DFT results

Calculations on chalcopyrite-type ZnSiP2(110) (outermost layer ZnSiP2, subsurface ZnSiP2) with r²SCAN yield a surface relaxation Δz of the outer Zn atoms (relative to the slab center, outward positive) of -0.38 Å and a surface relaxation Δz of the outer Si atoms (relative to the slab center, outward positive) of -0.44 Å.
With r2SCAN+rVV10, we obtain for Sn3Te2S(011) (space group Immm, #71) (outermost layer a half-occupied layer of Sn, subsurface Te, Sn and S) a surface relaxation Δz of the outer Sn atoms (relative to the slab center, outward positive) of -0.58 Å.
Calculations on the (110) surface of pyrite-type RuS2 (space group Pa-3) (ending in S over Ru2S2) with r²SCAN yield a surface relaxation Δz of the outer S atoms (relative to the slab center, outward positive) of -0.15 Å.
Calculations on the (11-1) surface of SrVO3 (space group P21/m) (ending in O over 2 O) with r2SCAN+U yield a surface relaxation Δz of the outer O atoms (relative to the slab center, outward positive) of -0.19 Å.
Calculations on Hf4CoP(100) (space group P4/mcc, #124) (outermost layer a half-occupied layer of P, subsurface Hf) with r²SCAN yield a surface relaxation Δz of the outer P atoms (relative to the slab center, outward positive) of -0.27 Å.
With r²SCAN, we obtain for the (001) surface plane of TiO2(B) (space group C2/m, #12) (outermost layer O, subsurface O and Ti2O) a surface relaxation Δz of the outer O atoms (relative to the slab center, outward positive) of -0.01 Å.
Calculations on defect chalcopyrite ZnAl2Te4(110) (outermost layer a half-occupied layer of AlTe2, subsurface Te) with r2SCAN+rVV10 yield a surface relaxation Δz of the outer Al atoms (relative to the slab center, outward positive) of -0.54 Å.
With r2SCAN+rVV10, we obtain for Bi3InSn2Se8(20-1) (space group C2/m, #12) (outermost layer a half-occupied layer of Bi, subsurface Sn) a surface relaxation Δz of the outer Bi atoms (relative to the slab center, outward positive) of -0.19 Å.
With r²SCAN, we obtain for Ba3B2N4(102) (space group P212121, #19) (outermost layer a half-occupied layer of N, subsurface a half-occupied layer of Ba, a half-occupied layer of N and N) a surface relaxation Δz of the outer N atoms (relative to the slab center, outward positive) of -0.34 Å.
Calculations on TaGa2(001) (space group Cmcm, #63) (outermost layer TaGa2, subsurface TaGa2) with r²SCAN yield a surface relaxation Δz of the outer Ta atoms (relative to the slab center, outward positive) of -0.11 Å.
Calculations on Ho2Au2Sn(101) (space group P42/mnm, #136) (outermost layer Au, subsurface Ho) with r²SCAN yield a surface relaxation Δz of the outer Au atoms (relative to the slab center, outward positive) of -0.27 Å.
Calculations on the (10-11) surface of Ti2InN (space group P63/mmc) (ending in half a plane of N over In) with r²SCAN yield a surface relaxation Δz of the outer N atoms (relative to the slab center, outward positive) of -0.26 Å.
With r2SCAN+U, we obtain for CoSn(BO3)2(10-14) (space group R-3, #148) (outermost layer 2 O, subsurface CoSnB2O2) a surface relaxation Δz of the outer O atoms (relative to the slab center, outward positive) of -0.02 Å.
Calculations on BaNbF7(001) (space group P21/m, #11) (outermost layer F, subsurface F) with r²SCAN yield a surface relaxation Δz of the outer F atoms (relative to the slab center, outward positive) of -0.17 Å.
Calculations on Fe5Si3(0001) (space group P63/mcm, #193) (outermost layer a half-occupied layer of Fe, subsurface Fe3Si3) with r²SCAN yield a surface relaxation Δz of the outer Fe atoms (relative to the slab center, outward positive) of -0.06 Å.
With r²SCAN, we obtain for HfAu(100) (space group P4/nmm, #129) (outermost layer a half-occupied layer of HfAu, subsurface HfAu) a surface relaxation Δz of the outer Hf atoms (relative to the slab center, outward positive) of -0.28 Å and a surface relaxation Δz of the outer Au atoms (relative to the slab center, outward positive) of -0.14 Å.
With r²SCAN, we obtain for ThNi2Si2(101) (space group I4/mmm, #139) (outermost layer a half-occupied layer of Th, subsurface Ni) a surface relaxation Δz of the outer Th atoms (relative to the slab center, outward positive) of -0.26 Å.
Calculations on WZ InP(21-30) (outermost layer InP, subsurface InP) with r2SCAN+rVV10 yield a surface relaxation Δz of the outer In atoms (relative to the slab center, outward positive) of -0.52 Å and a surface relaxation Δz of the outer P atoms (relative to the slab center, outward positive) of 0.20 Å.
With r²SCAN, we obtain for Ni3Cu(10-14) (space group R-3m, #166) (outermost layer Ni3Cu, subsurface Ni3Cu) a surface relaxation Δz of the outer Ni atoms (relative to the slab center, outward positive) of -0.04 Å and a surface relaxation Δz of the outer Cu atoms (relative to the slab center, outward positive) of 0.06 Å.
With r²SCAN, we obtain for La2SnS5(010) (space group Pbam, #55) (outermost layer S, subsurface La) a surface relaxation Δz of the outer S atoms (relative to the slab center, outward positive) of 0.09 Å.
Calculations on Ba2ZnF6(101) (space group I4/mmm, #139) (outermost layer a half-occupied layer of F, subsurface Ba) with r²SCAN yield a surface relaxation Δz of the outer F atoms (relative to the slab center, outward positive) of -0.15 Å.
With r²SCAN, we obtain for Ca2NbN3(110) (space group C2/c, #15) (outermost layer Ca, subsurface N and Ca) a surface relaxation Δz of the outer Ca atoms (relative to the slab center, outward positive) of -0.06 Å.
With r²SCAN, we obtain for Lu2Ti2O7(110) (space group C2/m, #12) (outermost layer O, subsurface O and Lu) a surface relaxation Δz of the outer O atoms (relative to the slab center, outward positive) of -0.04 Å.
With r2SCAN+U, we obtain for SrV4O10(01-1) (space group P-1, #2) (outermost layer O (out of VO), subsurface V (out of VO) and O) a surface relaxation Δz of the outer O atoms (relative to the slab center, outward positive) of -0.04 Å.
Calculations on DyMo6S8 Chevrel phase(11-20) (outermost layer a half-occupied layer of S, subsurface a half-occupied layer of S and Mo) with r²SCAN yield a surface relaxation Δz of the outer S atoms (relative to the slab center, outward positive) of 0.07 Å.
With r²SCAN, we obtain for Sr3CuIrO6(11-1) (space group C2/c, #15) (outermost layer Sr, subsurface Sr and 2 O) a surface relaxation Δz of the outer Sr atoms (relative to the slab center, outward positive) of -0.25 Å.
Calculations on Ba2O(100) (space group P4/nmm, #129) (outermost layer a half-occupied layer of Ba2O, subsurface Ba2O) with r2SCAN+rVV10 yield a surface relaxation Δz of the outer O atoms (relative to the slab center, outward positive) of -0.26 Å.
Calculations on the (110) surface of CeIr2 (space group Fd-3m) (ending in half a plane of Ir over CeIr) with r²SCAN yield a surface relaxation Δz of the outer Ir atoms (relative to the slab center, outward positive) of -0.38 Å.
With r2SCAN+rVV10, we obtain for C6H8CdI2N4(201) (space group C2/c, #15) (outermost layer H, subsurface H (out of NH), C, C, a half-occupied layer of I, C, N (out of NH), H and N) a surface relaxation Δz of the outer H atoms (relative to the slab center, outward positive) of 0.03 Å.
With r²SCAN, we obtain for Ba2CaB6O12(0001) (space group R-3c, #167) (outermost layer Ba, subsurface B3O6) a surface relaxation Δz of the outer Ba atoms (relative to the slab center, outward positive) of -0.59 Å.
Calculations on GeV2O6(01-1) (space group P-1, #2) (outermost layer a half-occupied layer of O, subsurface VO) with r²SCAN yield a surface relaxation Δz of the outer O atoms (relative to the slab center, outward positive) of -0.04 Å.
With r²SCAN, we obtain for ScTiCu4In2(101) (space group P4/mmm, #123) (outermost layer a half-occupied layer of In, subsurface Cu) a surface relaxation Δz of the outer In atoms (relative to the slab center, outward positive) of -0.20 Å.